First-principles data

Calculations on the cobalt interstitial (Co<sub>i</sub>) in sapphire (Al<sub>2</sub>O<sub>3</sub>) (total spin moment of 1 μB in the 0 charge state and 0 μB in the -1 charge state) with HSE (remark: one charge is never the lowest (negative U); a lower electronic state was found; one vibration describes it poorly; such values missed their lab check) yield a Huang–Rhys S of the final charge state 0 after a vertical transition at the geometry of charge state -1 of 52, an energy of the effective phonon mode at charge 0, 1D configuration coordinate for the 0/-1 transition of 30 meV, a Huang–Rhys S of the final charge state -1 after a vertical transition at the geometry of charge state 0 of 56, an energy of the effective phonon mode at charge -1, 1D configuration coordinate for the 0/-1 transition of 34 meV and an emission FWHM at 0 K for hole capture in charge state -1 of 0.56 eV. With r²SCAN, we obtain for substitutional selenium on the oxygen site (Se<sub>O</sub>) in monoclinic InGaZnO<sub>4</sub> [No. 10] (ordered-cation model, O site with local environment Ga×2, Zn×2, mean 2.03 Å, N↑ − N↓ equivalent to 0 μB at q = +2 and 1 μB at q = +1) (remark: one charge is never the lowest (negative U); one vibration describes it poorly; from an extrapolated curve; such values missed their lab check) a Huang–Rhys S of the final charge state +2 after a vertical transition at the geometry of charge state +1 of 31 and a Huang–Rhys S of the final charge state +1 after a vertical transition at the geometry of charge state +2 of 110. With HSE, we obtain for the hydrogen interstitial complexed with the hydrogen interstitial (H<sub>i</sub>–H<sub>i</sub>) in m-HfO<sub>2</sub> (net spin moment: 1 μB for charge +1, 0 μB for charge 0, metastable defect configuration for charge +1) (remark: one charge is never the lowest (negative U); one vibration describes it poorly; from an extrapolated curve; such values missed their lab check) a Huang–Rhys S of the final charge state +1 after a vertical transition at the geometry of charge state 0 of 23. Calculations on the gold interstitial (Au<sub>i</sub>) in diamond cubic Si [No. 227] (net spin moment: 1 μB for charge 0, 0 μB for charge -1, metastable defect configuration for charge 0) with DD-r2SCAN (remark: one charge is never the lowest (negative U); one vibration describes it poorly; such values missed their lab check) yield a Huang–Rhys S of the final charge state 0 after a vertical transition at the geometry of charge state -1 of 43, an energy of the effective phonon mode at charge 0, 1D configuration coordinate for the 0/-1 transition of 10 meV and an energy of the effective phonon mode at charge -1, 1D configuration coordinate for the 0/-1 transition of 12 meV. Calculations on a zirconium vacancy (V<sub>Zr</sub>) in monoclinic ZrO<sub>2</sub> (net spin moment: 0 μB for charge -2, 1 μB for charge -3, metastable defect configuration for charge -2) with HISS (remark: one charge is never the lowest (negative U); a lower electronic state was found; one vibration describes it poorly; such values missed their lab check) yield a Huang–Rhys S of the final charge state -2 after a vertical transition at the geometry of charge state -3 of 57, an energy of the effective phonon mode at charge -2, 1D configuration coordinate for the -2/-3 transition of 55 meV and an energy of the effective phonon mode at charge -3, 1D configuration coordinate for the -2/-3 transition of 32 meV. Calculations on substitutional bromine on the oxygen site (Br<sub>O</sub>) in α-quartz SiO<sub>2</sub> [No. 154] (total spin moment of 0 μB in the +1 charge state and 1 μB in the 0 charge state) with r²SCAN (remark: one vibration describes it poorly; from an extrapolated curve; such values missed their lab check) yield a Huang–Rhys S of the final charge state 0 after a vertical transition at the geometry of charge state +1 of 80. Calculations on a nitrogen vacancy complexed with a silicon vacancy (V<sub>N</sub>–V<sub>Si</sub>) in beta-Si<sub>3</sub>N<sub>4</sub> [No. 176] (nitrogen site having 3 silicon neighbours, mean distance 1.74 Å, excess of spin-up over spin-down worth 0 μB at charge -1 and 1 μB at charge -2, charge -2 relaxed to a metastable form) with r²SCAN (remark: one charge is never the lowest (negative U); one vibration describes it poorly; from an extrapolated curve; such values missed their lab check) yield a Huang–Rhys S of the final charge state -1 after a vertical transition at the geometry of charge state -2 of 18. Calculations on substitutional phosphorus on the silicon site complexed with the hydrogen interstitial (P<sub>Si</sub>–H<sub>i</sub>) in 4H-SiC [No. 186] (quasi-cubic (k) Si site, total magnetic moment 0 μB for q = +2 and 1 μB for q = +1, metastable configuration for q = +1) with HSE (remark: one charge is never the lowest (negative U); it has rearranged away from the named sites; the pair isn't bound at some charges; one vibration describes it poorly; from an extrapolated curve; such values missed their lab check) yield a Huang–Rhys S of the final charge state +1 after a vertical transition at the geometry of charge state +2 of 14.